| compound | space group | system | measured | functional | result |
|---|---|---|---|---|---|
| MoAu4 | I4/m | - | - | LDA | density of states within about 0.2 eV of the Fermi level 1.174 states/eV per atom |
| B2 AgCd | - | (001) in-plane biaxial strain of +2.25%, no out-of-plane cell relaxation | unstrained AgCd (Pm-3m): band gap = 0 eV (metallic, no gap) | WC | calculated band gap 0.0 eV |
| dibarium trisilicate | P2<sub>1</sub> | biaxial ε<sub>∥</sub> = -0.75%, (001) plane | - | GW (G0W0@PBEsol) | calculated band gap 6.7 eV |
| MoCo<sub>2</sub>CuAl<sub>4</sub> | R-3m | - | - | PBEsol | density of states within about 0.2 eV of the Fermi level 0.802 states/eV per atom |
| Li2TcF6 | P-3m1 | - | - | PET-MAD-S 1.6 (machine-learned potential) | volume 17 Å³ per atom |
| Ga2Sn4BiAs | Aem2 | +1.2% biaxial strain in the (001) plane | - | HSE06 | energy relative to the unstrained cell 1.961 meV/atom; mean in-plane stress, positive in tension 0.809 GPa |
| Ge<sub>3</sub>Se<sub>4</sub> | C2/m | - | - | PBEsol | volume 22 Å³ per atom |
| CuPS<sub>3</sub> | P4<sub>2</sub>/mnm | - | - | PBEsol | hole mass (harmonic mean over directions) 1.198 m_e |